Simulation summary

B3LYP-D4/C-PCM run on first transition state in the aqueous cleavage of the Si-O bond of Si(NH2)3-OSiH3 (a cluster model of silicon oxynitride) by HF2⁻ with NH4⁺, 3 further explicit waters, etchant at 1 mol/L, its parts already together, associative path; at this point: Si-F forms finished: Si-O distance (bond to the leaving group) = 1.649 Å, magnitude of the imaginary frequency = 93 cm-1, Si-F distance (forming bond) = 2.462 Å, angle between the forming bond and the bond to the leaving group = 176 degrees
r²SCAN molecular dynamics run on bare Ge(100), with buckled dimers (p(2×2)), one impact of a neutral 25 eV Ar atom, incident along the normal, on a line that passes 1.00 Å from Ge 1.6 Å below the top and 1.57 Å from Ge 3.0 Å below the top, slab at 0 K, depths below the host's highest atom, negative above it (remark: one trajectory, not a mean) finished: kinetic energy of the slab (at 41.8 fs) = 7.00 eV, kinetic energy of the slab (at 82.2 fs) = 8.44 eV, kinetic energy of the slab (at 165.6 fs) = 5.58 eV, kinetic energy of the slab (at 228.6 fs) = 4.77 eV, kinetic energy of the slab (at 300.6 fs) = 6.00 eV, kinetic energy of the slab (at 342.6 fs) = 6.72 eV
r²SCAN-D4//ωB97X-D3(BJ) run on gas-phase dissociative ionization e⁻ + Ti(NMe2)2 → Ti(NMe2) + NMe2⁺ (rearranged) + 2 e⁻ (remark: not checked against measurements; a ground state's spin is unsure) finished: thermochemical threshold energy at 0 K = 9.47 eV
RPBE on rescaled r²SCAN geometries run on Ir (Fm-3m), (111) cleavage through a layer of interstitial He, 3.91 He atoms/nm² (1 per 4 primitive surface cells), charge-neutral supercell, cleaved between atomic layers 2.22 Å apart (remark: not checked against measurements) finished: change in the relaxed work of separation per He atom (its segregation energy from the crystal to the new surface, negative if it embrittles) = -6.51 eV, relative change in the relaxed work of separation (from the pure crystal's) = -96.2 %, relaxed work of separation (both faces together) = 0.159 J/m²
HSE06 ΔSCF on r²SCAN geometries run on rutile GeO2 (P42/mnm), As on Ge's site next to a vacancy of O, charge -1, atom: O with 2 Ge at 1.85 to 1.86 Å and 1 As at 2.01 Å, 2.0 Å from the defect (remark: such values missed their lab check) finished: core-level O 1s binding-energy shift (relative to the perfect crystal) = -0.97 eV
LDA run on polar orthorhombic (Pca21) HfO2 with Pr on 18.8% of the cation sites and compensating vacancies on 4.69% of the O sites, stress-free, one quasi-random Hf26Pr6O61 cell (remark: not checked against measurements; the polar phase is strongly distorted) finished: mean optical permittivity = 5.01
r2SCAN run on amorphous 3:2:1 indium-gallium-zinc oxide, O atom (bonded to 4 In at 2.12 to 2.50 Å), defect-free, melt-quenched sample 6 (remark: such values missed their lab check; a learned potential made the glass) finished: quadrupole coupling C_Q of ¹⁷O = 3.90 MHz, field-gradient asymmetry η = 0.15
r²SCAN+rVV10 run on GaN(10-10) with one OH on each top Ga and one H on each top N, after adsorption of 8.1 HCl per nm², 0.99 nm^2 surface supercell (remark: a rebuilt layer, which a real surface needn't reach; from a provisional projection) finished: mean ICOHP of the intact back bonds to Ga before the modification (surface N bonded to 1 H of the added atoms) = -5.72 eV, mean ICOHP of the intact back bonds to Ga after the modification (surface N bonded to 1 H of the added atoms) = -5.54 eV
harmonic transition-state theory on r²SCAN+rVV10//rev-vdW-DF2 run on reaction NiCp(NO)* → Ni(Cp)* + NO* on Si-terminated NiSi2(111) precovered with 5.2 I per nm², cell cross-section 1.15 nm^2 (remark: the same calculation in rev-vdW-DF2 missed its lab check on clean surfaces' barriers; may be too fast, as any rise to the separated fragments isn't counted) finished: log10 of the reaction probability per collision from the gas (300 °C, if the layer doesn't block it) = -0.7
r2SCAN run on an O vacancy near the interface of Al2SiO5 on GaN(0001), 3.0 Å into the amorphous Al2SiO5 from interface 1, the Ga face, (0001), of GaN against Al2SiO5, total charge 0, reaction: the O vacancy + H2 → 2 H on its cations (remark: one path at one site in one model; may include a change elsewhere in the stack; not checked against measurements) finished: forward barrier = 0.81 eV, reverse barrier = 1.35 eV, reaction energy (final less initial state) = -0.55 eV
r2SCAN run on bixbyite Y₂O₃, Sb dopant on an Y site (Sb_Y), charge-state-specific ground-state geometry (remark: not checked against measurements) finished: lowest principal value of the elastic dipole (positive if it expands the crystal) (charge -2, Fermi level at the valence band top) = 10.5 eV, middle principal value of the elastic dipole (positive if it expands the crystal) (charge -2, Fermi level at the valence band top) = 14.5 eV, highest principal value of the elastic dipole (positive if it expands the crystal) (charge -2, Fermi level at the valence band top) = 15.0 eV
PW6B95-D3(BJ)//ωB97X-D3(BJ) run on reactant complex of the gas-phase protolysis Cu(iPr-amd) + CH3CH(CH3)OH → Cu(CH3CH(CH3)O) + HiPr-amd, singlet; HiPr-amd: N,N'-diisopropylacetamidine, iPr-amd: N,N'-diisopropylacetamidinate (remark: not checked against measurements) finished: enthalpy at 298 K relative to the separated reactants = -86.1 kJ/mol
r²SCAN+rVV10 run on Si(100)-(2×1):H with one H bonded to each Si of every dimer, band of the C-C stretch of CH bonded to two C (mixed with the bend of CH bonded to two C; 2 modes per cell) at the reacting site after the step Si-H* + Ir(acac)3 → Si-Ir(acac)2* + Hacac, supercell cross-section 1.2 nm² (remark: not checked against measurements; the product may have lower forms) finished: infrared intensity (per cell, field normal to the surface) = 1.7 km/mol
r2SCAN run on a Ga vacancy near the interface of Al2O3 on GaN(0001), 3.4 Å into the GaN from interface 1, the Ga face, (0001), of GaN against Al2O3 (remark: one site in one model; one charge is only metastable; the defect moves or rebonds away from this site; includes a wider rearrangement of the stack; the same calculation in HSE06 missed its lab check) finished: transition level above valence band of GaN (+4/+3) = -0.12 eV, transition level above valence band of GaN (+2/+1) = 2.46 eV
ωB97M-V//ωB97X-D3(BJ) run on gas-phase silylation Ir(acac)3 + SiH4 → Ir(SiH3)(acac)2 + Hacac, Hacac: acetylacetone (enol), acac: acetylacetonate finished: Eckart tunneling factor at the highest transition state (100 °C) = 1.5, Eckart tunneling factor at the highest transition state (200 °C) = 1.3, Eckart tunneling factor at the highest transition state (300 °C) = 1.2, Eckart tunneling factor at the highest transition state (400 °C) = 1.1
r²SCAN+rVV10 run on non-polar orthorhombic (Pbcn) Hf0.5Zr0.5O2 with Sc on 12.5% of the cation sites and Mo on 6.25% of the cation sites, stress-free, one quasi-random Hf13Zr13Sc4Mo2O64 cell (remark: not checked against measurements) finished: energy relative to the polar Pca21 phase = 53.2 meV per formula unit
rev-vdW-DF2 run on the reaction Ta(NH3)Cp2* → TaCp2* + NH3* on N-terminated ε-TaN(10-11) (remark: this method missed its lab check) finished: activation barrier from the adsorbed reactant = 0.74 eV
RPBE ΔSCF on r²SCAN+rVV10 geometries run on clean RuAl(110), C atom (bonded to H and 2 C, and to Ru of the surface; one of 4 alike) of intact adsorbed MgCp2, surface coverage 1.00 nm⁻² (remark: its lab check passed, but had no case like this; partly dissociated, with a bond stretched by over 18%; at best metastable, as a reacted form is lower) finished: core-level C 1s binding energy (from the Fermi level, calibrated to one measured line) = 283.96 eV
HSE06 on r²SCAN geometries run on Ga₂O₃ in the amorphous phase, O atom (bonded to 3 Ga; 3.61 Å from the defect) (the higher in coupling of 2 such) at interstitial H (charge -1; as a hydroxyl; nearest metals Ga at 2.4 Å, Ga at 2.6 Å, Ga at 3.0 Å, Ga at 3.4 Å and Ga at 3.4 Å) (remark: such values missed their lab check; a learned potential made the glass; metals trap two of the electrons; includes a lasting rearrangement of the glass) finished: quadrupole coupling C_Q of ¹⁷O = 6.18 MHz
ωB97M-V/C-PCM//B3LYP-D4 run on wet-etch step in which aqueous H₃O⁺ breaks the Si-Cl bond of Si(SiH₃)₃-Cl (a model cluster for silicon previously etched with a halogen) by acid hydrolysis, explicit solvation by 4 further H2O, 1 mol dm⁻³ etchant, by an associative mechanism (remark: this method missed its lab check; the change with temperature is unreliable; probably too high, as the hydronium must stay beside the bond) finished: log10 of the Eyring rate per bond in s⁻¹ (80 °C, 1 mol/L of etchant) = 1.0, log10 of the Eyring rate per bond in s⁻¹ (160 °C, 1 mol/L of etchant) = 1.3
harmonic transition-state theory on RPBE//rev-vdW-DF2 run on reaction CuI* → Cu* + I* on Al-terminated θ-CuAl2(001) precovered with 19.2 H per nm², cell cross-section 1.46 nm^2 (remark: the layer rearranges into a higher form than its reference, and a lower one may exist; no saddle was found on the path) finished: log10 of the forward rate constant in s⁻¹ (200 °C) = 5.3, log10 of the forward rate constant in s⁻¹ (300 °C) = 6.7, log10 of the forward rate constant in s⁻¹ (400 °C) = 7.7, log10 of the backward rate constant in s⁻¹ (300 °C, per site at unit coverages) = 8.8, log10 of the reaction probability per collision from the gas (300 °C, if the layer doesn't block it) = 0.0
HSE06 ΔSCF on r²SCAN+rVV10 geometries run on bare monoclinic HfO2(-111), surface Hf atom (bonded to 6 O, and to O of the adsorbate; 1.1 Å below the adsorbate-free surface's top heavy atom) beside reacted SOCl2 (split into ClOS (on Hf and O) and Cl (on Hf)), coverage 0.76 per nm² (remark: its lab check passed, but had no case like this; its calibration, in a metal, may not carry over; other products may be lower; less sure for a transition metal in a compound) finished: core-level Hf 4f7/2 binding energy (from the vacuum level of the adsorbate-free surface, calibrated to one measured line) = 21.80 eV
PBEsol (partly with r²SCAN force constants) + T-matrix and Boltzmann transport run on 3C-SiC, Br dopant on a C site (Br_C), +1 charge state, 1 × 10²⁰ defects per cm³, excluding phonon scattering by free carriers (remark: the same calculation in r2SCAN missed its lab check on dopants that give free carriers; from a small supercell, whose images affect the defect strongly) finished: mean phonon-defect scattering rate from the mass change alone (2 THz) = 0.53 ns⁻¹, mean phonon-defect scattering rate from the mass change alone (3 THz) = 3.7 ns⁻¹, mean phonon-defect scattering rate from the mass change alone (4 THz) = 21 ns⁻¹, mean phonon-defect scattering rate from the mass change alone (6 THz) = 260 ns⁻¹, mean phonon-defect scattering rate from the mass change alone (8 THz) = 89 ns⁻¹, mean phonon-defect scattering rate from the mass change alone (12 THz) = 71 ns⁻¹
transition-state theory with Eckart tunneling on ωB97M-V//ωB97X-D3(BJ) run on gas-phase protolysis SiH(N(CH3)2)3 + HCl → SiHCl(N(CH3)2)2 + HN(CH3)2 (remark: this method missed its lab check on rates; overstated, as the saddle lies below the reactants) finished: log10 of the rate constant in cm³ molecule⁻¹ s⁻¹ (100 °C, high-pressure limit) = -15.3, log10 of the rate constant in cm³ molecule⁻¹ s⁻¹ (200 °C, high-pressure limit) = -15.0, log10 of the rate constant in cm³ molecule⁻¹ s⁻¹ (300 °C, high-pressure limit) = -14.8, log10 of the rate constant in cm³ molecule⁻¹ s⁻¹ (400 °C, high-pressure limit) = -14.6